HfWSi2O8 [C2/m] / PBE+D3(BJ) (remark: doubtful) / a-axis length 14.83 Å